First-principles data

crystal  symmetry  method  average distance d_avg from B to the 2 nearest atoms [angstrom]
triclinic B5CMo4Sc4  P1, no. 1  r²SCAN  2.118